{"formula": "loss of O⁺ from gas-phase IrO2Cl⁺ leaving neutral IrOCl", "xc": "ωB97M-V//ωB97X-D3(BJ)", "remark": "not checked against measurements", "0 K dissociation energy [eV]": 7.83}
{"formula": "gas-phase dissociation Si(OMe)3(OPh)⁺ → Si(OMe)2(OPh) + OCH3⁺ (rearranged)", "xc": "ωB97M-V//ωB97X-D3(BJ)", "remark": "not checked against measurements", "0 K dissociation energy [eV]": 4.66}
{"formula": "MoOS2⁺(g) dissociating from its rearranged geometry to MoOS(g) and S⁺(g)", "xc": "ωB97M-V//ωB97X-D3(BJ)", "remark": "not checked against measurements; unsure, as CCSD(T) disagrees; spin-contaminated", "0 K dissociation energy [eV]": 6.23}
{"formula": "RuI(CO)4⁻(g) → RuI(CO)3⁻(g) + CO(g)", "xc": "ωB97M-V//ωB97X-D3(BJ)", "remark": "not checked against measurements", "0 K dissociation energy [eV]": 1.02}
{"formula": "gas-phase dissociation CuH(dmap)⁻ → CuH + dmap⁻", "case": "dmap: 1-dimethylamino-2-propoxo", "xc": "ωB97M-V//ωB97X-D3(BJ)", "remark": "not checked against measurements", "0 K dissociation energy [eV]": 2.60}
{"formula": "gas-phase dissociation Sr(C5Me5)2⁺ → Sr(C5Me5)⁺ + C5Me5", "xc": "ωB97M-V//ωB97X-D3(BJ)", "remark": "not checked against measurements", "0 K dissociation energy [eV]": 1.65}
{"formula": "gas-phase dissociation SnMe2(NH2)2⁻ → SnMe(NH2)2 + CH3⁻", "xc": "ωB97M-V//ωB97X-D3(BJ)", "remark": "not checked against measurements; the ion is at best metastable", "0 K dissociation energy [eV]": 2.41}
{"formula": "fragmentation of gaseous BH(OH2)⁺ to B(OH2)⁺ and a neutral H atom", "xc": "ωB97M-V//ωB97X-D3(BJ)", "remark": "not checked against measurements", "0 K dissociation energy [eV]": 3.06}
{"formula": "gas-phase dissociation AlH(iPr)⁺ → Al(iPr)⁺ + H", "xc": "ωB97M-V//ωB97X-D3(BJ)", "remark": "not checked against measurements", "0 K dissociation energy [eV]": 2.72}
{"formula": "SbH2(SH)⁻(g) → SbH2⁻(g) + SH(g)", "xc": "ωB97M-V//ωB97X-D3(BJ)", "remark": "not checked against measurements", "0 K dissociation energy [eV]": 1.65}
{"formula": "gas-phase dissociation IrMe(CO)⁻ → IrMe⁻ + CO", "xc": "ωB97M-V//ωB97X-D3(BJ)", "remark": "not checked against measurements; includes a large, rough spin-orbit shift", "0 K dissociation energy [eV]": 3.15}
{"formula": "gas-phase dissociation Te(tBu)⁻ → Te⁻ + tBu", "xc": "ωB97M-V//ωB97X-D3(BJ)", "remark": "not checked against measurements", "0 K dissociation energy [eV]": 1.84}
{"formula": "loss of H⁺ from gas-phase GeH2FCl⁺ leaving neutral GeHFCl", "xc": "ωB97M-V//ωB97X-D3(BJ)", "remark": "not checked against measurements", "0 K dissociation energy [eV]": 5.42}
{"formula": "the gas-phase dissociation HfF4(SMe2)⁻ (in loosely held pieces) → HfF3(SMe2)⁻ (as loosely held pieces) + F", "xc": "ωB97M-V//ωB97X-D3(BJ)", "remark": "not checked against measurements", "0 K dissociation energy [eV]": 6.88}
{"formula": "gas-phase dissociation Cu(hfac)⁺ → Cu⁺ + hfac", "case": "hfac: hexafluoroacetylacetonato", "xc": "ωB97M-V//ωB97X-D3(BJ)", "remark": "not checked against measurements; the double hybrid and the other functionals disagree", "0 K dissociation energy [eV]": 2.56}
{"formula": "gas-phase dissociation Ru(CO)3(tBu-dad)⁻ → Ru(CO)3 + tBu-dad⁻", "case": "tBu-dad: 1,4-di-tert-butyl-1,4-diazabutadiene", "xc": "ωB97M-V//ωB97X-D3(BJ)", "remark": "not checked against measurements", "0 K dissociation energy [eV]": 3.51}
{"formula": "fragmentation of gaseous SiH(NCO)⁺ to Si(NCO)⁺ and a neutral H atom", "xc": "ωB97M-V//ωB97X-D3(BJ)", "remark": "not checked against measurements", "0 K dissociation energy [eV]": 1.06}
{"formula": "NbF⁻ + F dissociation channel of isolated NbF2⁻", "xc": "ωB97M-V//ωB97X-D3(BJ)", "remark": "not checked against measurements; a ground state's spin is unsure", "0 K dissociation energy [eV]": 6.77}
{"formula": "the gas-phase dissociation MoOCl(NEt2)⁻ → MoCl(NEt2) + O⁻", "xc": "ωB97M-V//ωB97X-D3(BJ)", "remark": "not checked against measurements", "0 K dissociation energy [eV]": 6.38}
{"formula": "the gas-phase dissociation SnCl2(NCMe)⁺ → SnCl2⁺ + MeCN", "case": "NCMe: acetonitrile", "xc": "ωB97M-V//ωB97X-D3(BJ)", "remark": "not checked against measurements", "0 K dissociation energy [eV]": 2.07}
{"formula": "SnBr2⁻ + H dissociation channel of isolated SnHBr2⁻", "xc": "ωB97M-V//ωB97X-D3(BJ)", "remark": "not checked against measurements", "0 K dissociation energy [eV]": 2.68}
{"formula": "gas-phase dissociation AlMe2(tBu)⁻ → AlMe2 + tBu⁻", "xc": "ωB97M-V//ωB97X-D3(BJ)", "remark": "not checked against measurements; the ion is at best metastable", "0 K dissociation energy [eV]": 3.16}
{"formula": "gas-phase bond cleavage in HfOCl2⁻ yielding HfOCl + Cl⁻", "xc": "ωB97M-V//ωB97X-D3(BJ)", "remark": "not checked against measurements", "0 K dissociation energy [eV]": 3.53}
{"formula": "fragmentation of gaseous NClBr2⁺ to NBr2⁺ and a neutral Cl atom", "xc": "ωB97M-V//ωB97X-D3(BJ)", "remark": "not checked against measurements", "0 K dissociation energy [eV]": 2.08}
{"formula": "gas-phase dissociation GaMe2(NC4H8)⁻ → GaMe(NC4H8) + CH3⁻", "case": "ligand: pyrrolidino", "xc": "ωB97M-V//ωB97X-D3(BJ)", "remark": "not checked against measurements; the ion is at best metastable", "0 K dissociation energy [eV]": 3.06}
{"formula": "gas-phase dissociation InMe2(O2CH)⁺ → InMe(O2CH) + CH3⁺", "xc": "ωB97M-V//ωB97X-D3(BJ)", "remark": "not checked against measurements", "0 K dissociation energy [eV]": 3.68}
{"formula": "gas-phase dissociation TiF4(SMe2)⁻ → TiF4⁻ + Me2S", "xc": "ωB97M-V//ωB97X-D3(BJ)", "remark": "not checked against measurements", "0 K dissociation energy [eV]": 0.27}
{"formula": "Rh(CO)2(NO)⁻(g) → Rh(CO)(NO)⁻(g) + CO(g)", "xc": "ωB97M-V//ωB97X-D3(BJ)", "remark": "not checked against measurements; spin-contaminated", "0 K dissociation energy [eV]": 1.76}
{"formula": "gas-phase bond cleavage in TiOI⁻ yielding TiI + O⁻", "xc": "ωB97M-V//ωB97X-D3(BJ)", "remark": "not checked against measurements; unsure, as CCSD(T) disagrees", "0 K dissociation energy [eV]": 7.01}
{"formula": "gas-phase dissociation TiCl4(SMe2)⁻ → TiCl3(SMe2)⁻ + Cl", "xc": "ωB97M-V//ωB97X-D3(BJ)", "remark": "not checked against measurements; far from the other functionals", "0 K dissociation energy [eV]": 4.20}
{"formula": "MoF4(NH2)⁻ + F dissociation channel of isolated MoF5(NH2)⁻", "xc": "ωB97M-V//ωB97X-D3(BJ)", "remark": "not checked against measurements", "0 K dissociation energy [eV]": 4.18}
{"formula": "the gas-phase dissociation HfCl(NH2)3⁺ → Hf(NH2)3⁺ + Cl", "xc": "ωB97M-V//ωB97X-D3(BJ)", "remark": "not checked against measurements", "0 K dissociation energy [eV]": 2.51}